According to r2SCAN, the (001) facet of samarium silver arsenide (SmAgAs₂) (space group P4/nmm) (outermost layer 2 As, subsurface Sm and, on the other side, outermost layer Sm, subsurface As) has a mean surface energy of 1.43 J/m² and a mean tensile surface stress averaged over directions of -0.1 N/m.
At the r2SCAN+rVV10 level, the (010) surface of InAl4Sb5 (space group Imm2) (ending in AlSb over AlSb, AlSb and InSb and, on the other side, ending in AlSb over InSb) shows a mean surface energy of 0.75 J/m², an empty surface states below conduction bottom of 0.52 eV and a mean tensile surface stress averaged over directions of 0.5 N/m.